Simulation summary

Within DFT (r2SCAN), Na6CrFeSi2C2O14 (Pm) (remark: not the ground state) is found to have a formation energy of -2.21 eV per atom.
Y3ScGe8 (C222, orthorhombic) was studied in vdW-DF2 (remark: doubtful: it includes the strain energy of another functional's geometry), where its formation energy equals -0.27 eV per atom.
Within DFT (PBEsol), Ta2VNi6Zn3 (Cmmm, orthorhombic) is found to have a formation energy of -0.26 eV per atom.
V3CrPt4 (I4/mmm, tetragonal) was studied in DFT (PBEsol) (remark: doubtful), where its formation energy equals -0.50 eV per atom.
L21 GdPd2In was studied in hybrid DFT (HSE06) (remark: doubtful: it includes the strain energy of another functional's geometry), where its formation energy equals -0.92 eV per atom.
Within MS-PBEl, Sr4Ag (Fdd2, orthorhombic) (remark: doubtful: it includes the strain energy of another functional's geometry) is found to have a formation energy of -0.09 eV per atom.
Within hybrid DFT (HSE06), CaPb2Br6 (C2/m) (remark: doubtful: it includes the strain energy of another functional's geometry) is found to have a formation energy of -1.46 eV per atom.
Within DFT (r2SCAN), HfTiZrNi4Si4 (Imm2, orthorhombic) is found to have a formation energy of -0.88 eV per atom.
SnSi3CGe3 (R3m) was studied in DFT (PBEsol), where its formation energy equals 0.21 eV per atom.
Within DFT (r2SCAN), Mg2CoRhSi (Pmc2_1, orthorhombic) is found to have a formation energy of -0.40 eV per atom.
Within OFR2, Ru4Pt2CoNiAl8 (I4/mmm) (remark: doubtful: it includes the strain energy of another functional's geometry) is found to have a formation energy of -0.78 eV per atom.
CsMgH3 (R-3m, rhombohedral) was studied in AM05 (remark: doubtful: it includes the strain energy of another functional's geometry), where its formation energy equals -0.20 eV per atom.
Within LAK, CoMg4 (Pm-3m, cubic) is found to have a formation energy of 0.50 eV per atom.
Within DFT (r2SCAN), LaPdSi (I4_1md, tetragonal) is found to have a formation energy of -1.00 eV per atom.
Within MACE-MPA-0 (machine-learned potential), Y3NiSn5 (P-62m, hexagonal) is found to have a formation energy of -0.59 eV per atom.
RbIn4I5 (I4/m) was studied in PET-OMAD-S (machine-learned potential), where its formation energy equals -0.72 eV per atom.